First-principles data

Calculations on a thin film exposing the (100) face of Mn$_{3}$Ga$_{2}$Al$_{2}$ intermetallic (film thickness ~8 Å, plane indexed on the ordered lattice, In replacing the outermost Al atoms) with r²SCAN yield a density of states within about 0.2 eV of the Fermi level of 0.529 states/eV per atom, a spin polarisation near the Fermi level of -24.09 % and a largest spin moment on one atom of 3.622 μB.